When Li2MgSnSe2Te2 in C2 is calculated with r2SCAN+rVV10 (remark: doubtful), the hole mass (harmonic mean over directions) is 0.643 m_e.